Calculated properties

Formula & Symmetry & System & Method & Remark & Result \\
\hline
Sc$_6$SnSe$_5$ & C2/m & Al incorporated on the Sc sublattice (site 1 of 2), 1 in 24 & DFT-r2SCAN & - & a-axis length 6.786 Å; length of lattice vector b 11.77 Å; cell length c 6.789 Å; avg. dopant–NN distance (6 neighbors) 2.733 Å; relative change in volume per atom 0.178 % \\
In$_4$Ga$_3$BP$_8$ & P2 & - & DFT-r2SCAN & - & a-axis length 5.538 Å; length of lattice vector b 11.19 Å; cell length c 5.563 Å \\
Y$_4$ZrN$_5$ & I4/m & - & DFT-r2SCAN & - & a-axis length 7.619 Å; cell length c 4.822 Å \\
GdAgSi & P-62m & Hf incorporated on the Gd sublattice, 1 in 9 & DFT-PBEsol & - & a-axis length 6.935 Å; cell length c 4.171 Å; avg. dopant–NN distance (15 neighbors) 3.186 Å; relative change in volume per atom -1.957 % \\
alpha-WO$_3$ & P4/ncc & Ir incorporated on the W sublattice, 1 in 8 & DFT-r2SCAN & - & a-axis length 5.229 Å; cell length c 7.876 Å; avg. dopant–NN distance (5 neighbors) 1.878 Å; relative change in volume per atom -0.567 % \\
orthorhombic PtSi & - & Na incorporated on the Si sublattice, 1 in 16 & DFT-r2SCAN & - & a-axis length 5.622 Å; length of lattice vector b 3.605 Å; cell length c 5.994 Å; avg. dopant–NN distance (8 neighbors) 2.751 Å; relative change in volume per atom 0.757 % \\
MgZr2Mo & P4/mmm & - & DFT-r2SCAN & - & a-axis length 3.438 Å; cell length c 6.983 Å \\
Pb2SeTe & Pm & Sb substituting for Te (site 3 of 3), 1 in 6 & DFT-r2SCAN & - & a-axis length 6.407 Å; length of lattice vector b 6.328 Å; cell length c 10.02 Å \\
In$_3$P$_2$Sb & Cm & Cd incorporated on the In sublattice (site 6 of 6), 1 in 18 & DFT-r2SCAN & - & a-axis length 14.43 Å; length of lattice vector b 4.251 Å; cell length c 12.37 Å; avg. dopant–NN distance (4 neighbors) 2.689 Å; relative change in volume per atom -0.684 % \\
wurtzite GaP & P6$_3$mc & B incorporated on the Ga sublattice, 1 in 18 & DFT-r2SCAN & - & a-axis length 3.807 Å; cell length c 6.277 Å; avg. dopant–NN distance (4 neighbors) 2.068 Å; relative change in volume per atom -2.753 % \\
ferroelectric orthorhombic HfO$_2$ & - & Br incorporated on the O sublattice (3-fold site), 1 in 16 & DFT-HSE06 & - & a-axis length 5.331 Å; length of lattice vector b 5.141 Å; cell length c 5.174 Å; avg. dopant–NN distance (3 neighbors) 2.505 Å; relative change in volume per atom 5.796 % \\
GaAl$_2$PSb$_2$ & Cm & Te incorporated on the P sublattice, 1 in 6 & DFT-r2SCAN & - & a-axis length 13.94 Å; length of lattice vector b 4.248 Å; cell length c 5.936 Å; avg. dopant–NN distance (4 neighbors) 2.722 Å; relative change in volume per atom 2.120 % \\
D022 VAl$_3$ & - & Re incorporated on the Al sublattice (site 2 of 2), 1 in 27 & DFT-r2SCAN & - & a-axis length 3.758 Å; cell length c 8.196 Å; avg. dopant–NN distance (12 neighbors) 2.705 Å; relative change in volume per atom 0.202 % \\
Rh$_3$In & P6$_3$/mmc & - & DFT-r2SCAN & - & a-axis length 5.575 Å; cell length c 4.509 Å; density 11.59 g cm⁻³; average nearest-neighbor distance 2.739 Å; avg. distance from Rh to its 12 NNs 2.775 Å \\
BeSe$_8$ & P1 & far pair & rev-vdW-DF2 & doubtful & a-axis length 7.313 Å \\
wolframite-type GaTaO$_4$ & - & Sc incorporated on the Ga sublattice, 1 in 4 & DFT-r2SCAN & - & a-axis length 4.645 Å; length of lattice vector b 5.609 Å; cell length c 5.001 Å; avg. dopant–NN distance (6 neighbors) 2.087 Å; relative change in volume per atom 2.439 % \\
Pb$_4$Sn$_4$Se$_3$Te$_5$ & Cm & - & DFT-r2SCAN & - & a-axis length 15.48 Å; length of lattice vector b 8.936 Å; cell length c 7.813 Å \\
Chevrel-phase Mo$_3$Se$_4$ & - & Ag incorporated on the Mo sublattice, 1 in 12 & DFT-r2SCAN & - & a-axis length 9.789 Å; cell length c 11.18 Å; avg. dopant–NN distance (9 neighbors) 2.778 Å \\
HfZrC2 & P-3m1 & - & DFT-r2SCAN & - & a-axis length 3.306 Å; cell length c 16.21 Å \\
MnNiZn$_6$ & P4/mmm & - & DFT-PBEsol & - & a-axis length 5.245 Å; cell length c 3.703 Å; density 8.246 g cm⁻³; average nearest-neighbor distance 2.601 Å; avg. distance from Zn to its 12 NNs 2.621 Å \\
Nb$_{18}$SeS$_{17}$ & R3m & - & DFT-r2SCAN & - & a-axis length 9.924 Å; cell length c 19.95 Å \\
ScInAlN$_3$ & P2/m & Sn incorporated on the Al sublattice, 1 in 4 & DFT-r2SCAN & - & a-axis length 5.523 Å; length of lattice vector b 3.188 Å; cell length c 7.770 Å; avg. dopant–NN distance (6 neighbors) 2.298 Å; relative change in volume per atom 5.087 % \\
Bi$_3$Sb$_3$Se$_2$Te$_7$ & P3m1 & - & r2SCAN+D3(BJ) & - & a-axis length 4.282 Å; cell length c 30.71 Å \\
CaZr$_2$TeO$_8$ & Cmmm & Ba incorporated on the Ca sublattice, 1 in 4 & DFT-r2SCAN & - & a-axis length 6.759 Å; length of lattice vector b 6.978 Å; cell length c 6.680 Å; avg. dopant–NN distance (6 neighbors) 2.483 Å; relative change in volume per atom 2.436 % \\
Ba2SrCa & F-43m & - & DFT-r2SCAN & - & a-axis length 9.650 Å \\
Sc$_5$Rh$_4$Sn & P4/mmm & - & DFT-r2SCAN & - & a-axis length 3.171 Å; cell length c 17.73 Å; density 7.032 g cm⁻³; average nearest-neighbor distance 2.815 Å; minimum interatomic distance 2.772 Å \\
B$_5$As$_3$Sb$_2$ & C2 & - & DFT-r2SCAN & - & a-axis length 11.09 Å; length of lattice vector b 4.971 Å; cell length c 7.846 Å \\
Sn$_5$Te$_6$ & C2/m & - & rVV10 & - & a-axis length 7.697 Å; length of lattice vector b 4.442 Å; cell length c 21.90 Å \\
Cr$_5$Pt$_3$ & Cmmm & Au incorporated on the Pt sublattice (next to 8 Cr and 4 Pt), 1 in 12 & DFT-PBEsol & doubtful & a-axis length 7.316 Å; length of lattice vector b 7.676 Å; cell length c 3.814 Å; avg. dopant–NN distance (12 neighbors) 2.695 Å; relative change in volume per atom 0.688 % \\
CaNi$_4$AsP$_2$ & P4/mmm & - & DFT-r2SCAN & - & a-axis length 3.895 Å; cell length c 7.267 Å \\
BaMgPt$_2$In & I-4m2 & Ni incorporated on the Pt sublattice, 25% Ni & DFT-r2SCAN & - & a-axis length 4.417 Å; cell length c 11.77 Å; avg. dopant–NN distance (5 neighbors) 2.681 Å; relative change in volume per atom -1.923 % \\
WPt & Amm2 & Ir incorporated on the Pt sublattice (next to 4 Pt and 8 W), 1 in 18 & DFT-r2SCAN & - & a-axis length 4.489 Å; length of lattice vector b 8.453 Å; cell length c 4.846 Å; avg. dopant–NN distance (12 neighbors) 2.785 Å; relative change in volume per atom -0.157 % \\